Computed values

Compound & Space group & Case & Theory & Remark & Result \\
\hline
beta-Si$_{3}$N$_{4}$ & - & nearest-neighbor B$_\text{Si}$–C$_\text{N}$ pair, C1 geometry, q = +2 & RPBE at r²SCAN's lattice & - & C-N bond distance at the defect site 1.358 angstrom; average distance between the defect B atom and 3 neighboring N atoms 1.484 angstrom \\
bixbyite In2O3 & Ia-3 & C on O's site next to N on O's site, charge +3, C1 symmetry & r²SCAN & - & C-N bond distance at the defect site 1.290 angstrom; total spin magnetic moment 0 μB \\
ordered Hf$_{0.5}$Zr$_{0.5}$O$_{2}$ & Pc, No. 7 & nearest-neighbor C$_\text{O}$–N$_\text{O}$ pair, polar o-phase, alternating Hf/Zr (001) layers, q = +1, 4-coordinate O site, defect point group C1 & HSE06 at r²SCAN's lattice & - & C-N bond distance at the defect site 1.305 angstrom \\
hydroxyl-covered wurtzite-type ZnO(0001) bearing 5.6 bridge-bonded OH groups per square nanometer & - & C atom (bonded to N and 2 C) of intact adsorbed aniline, areal coverage of 0.92 per square nanometer & r²SCAN+rVV10 & the slab has an unscreened polarization field; a bond of the surface opens & carbon–nitrogen bond length 1.39 angstrom; d_C-C 1.40 angstrom; z − z(top heavy atom of the adsorbate-free surface) 1.0 angstrom \\
α-quartz SiO$_{2}$ & - & nearest-neighbor C$_\text{O}$–N$_\text{O}$ pair, C1 geometry, q = 0 & HSE06 at r²SCAN's lattice & - & C-N bond distance at the defect site 1.457 angstrom \\
hydroxylated α-Al$_{2}$O$_{3}$ (0001) facet with bridge-bonded OH at a surface concentration of 15.3/nm² & - & C atom (in C4H12NSi; bonded to N and 3 C) of the adsorbed product of the step O-H* + SiH2(NHtBu)2 → O-SiH2(NHtBu)* + tBuNH2, areal coverage of 0.73 per square nanometer & r²SCAN+rVV10 & the product may have lower forms & carbon–nitrogen bond length 1.47 angstrom; d_C-C 1.53 angstrom; z − z(top heavy atom of the adsorbate-free surface) 3.5 angstrom \\
amorphous HfO$_{2}$ with 6.7 OH groups/nm² & - & C atom (bonded to 2 N, and to Hf of the surface) of intact adsorbed 1,3-dimethylimidazol-2-ylidene, areal coverage of 0.84 per square nanometer & r²SCAN+rVV10 & one small patch, and a learned potential made the glass & carbon–nitrogen bond length 1.36 angstrom; bond length between adsorbate C and surface Hf 2.48 angstrom; z − z(top heavy atom of the adsorbate-free surface) -1.0 angstrom \\
gaseous (tert-butylimido)tris(diethylamido)tantalum (Ta(NtBu)(NEt2)3) & - & C atom (bonded to N and 3 C), molecule in isolation & r²SCAN+rVV10 & - & carbon–nitrogen bond length 1.43 angstrom; d_C-C 1.53 angstrom \\